Computed values

Within PBEsol, SrPbAlNbO6 (#216) (remark: doubtful: the cell and its end members may not have kept one structure) is found to have an energy relative to the composition-weighted average of Sr2AlNbO6 and Pb2AlNbO6 in their Fm-3m forms of -0.862 meV atom⁻¹.